Task: estimate the DFT-r2SCAN result for HfAu4Ga in Cmmm.
Answer: CIELAB lightness 77, a* -1, b* -2 and C* (CIELAB color) 2